First-principles data

LAK on r²SCAN geometries gives an O atom (bonded to 2 Ga and 1 Zn; 3.27 Å from the defect) at an O vacancy holding two H (charge 0; as two H on metals; the missing O was bonded to 2 Ga and 1 Zn; nearest metals Ga at 1.8 Å, Zn at 1.9 Å, Ga at 2.2 Å, Zn at 3.2 Å and Ga at 3.2 Å) in amorphous Ga-Zn oxide (Ga:Zn = 1:1) (remark: such values missed their lab check; a learned potential made the glass) a ¹⁷O NMR quadrupolar coupling parameter C_Q of 4.54 MHz.

HSE06-D3(BJ) on r²SCAN+rVV10 geometries predicts that one Se atom on free-standing graphene with a single C vacancy (remark: barely checked against measurements) has a binding energy at the most stable site (relative to the free atom, positive if bound) of 6.03 eV.

a mean-field microkinetic model on RPBE//rev-vdW-DF2 (worse than guessing on published processes) predicts that thermal RuSi ALD with RuCl4 in the first half-cycle and SiH2I2 in the second on the Ru/Si-terminated RuSi(110) substrate (CsCl structure type) (doses: 10 Pa for 2 s then 100 Pa for 10 s, with 5 s purges) (remark: this model missed its lab check; growth from the precursor alone may be false; some by-products' volatility is assumed; self-limited growth, off the film's composition) has a net growth per cycle of ruthenium at a deposition temperature of 100 °C of 3.4 atoms/nm² and a net growth per cycle of silicon at a deposition temperature of 100 °C of 5.1 atoms/nm².

transition-state theory on r²SCAN+rVV10 (no better than guessing on published processes) predicts that the initial uptake of bis(ethylcyclopentadienyl)ruthenium after the inhibitor acetic acid (100 Pa; a layer with a one-molecule gap in each cell wherever it stays) on uncovered Ru(0001) compared with hydroxyl-covered monoclinic ZrO$_{2}$($\bar{1}$11), bridging OH density 4.5 nm⁻² (p$_{precursor}$ = 10 Pa) (remark: this method missed its lab check on sticking probabilities; first steps on ideal surfaces, not a film's selectivity; this approach missed its lab check on selectivity; uptake on Ru(0001) is rough; uptake on ZrO2 may be too low) has a log10 of the ratio of the uptake rate on Ru(0001) to that on ZrO$_{2}$ at 150 °C of 21.2, a log10 of the ratio of the uptake rate on Ru(0001) to that on ZrO$_{2}$ at 250 °C of 17.2 and a log10 of the ratio of the uptake rate on Ru(0001) to that on ZrO$_{2}$ at 350 °C of 14.5.